Calculated properties

1. one-layer CuBiP2S6 sheet adopting the CuInP2S6 structure, uniform polarization reversal at fixed lattice: PBEsol (remark: not checked against measurements) switching energy barrier 162.61 meV per 10-atom cell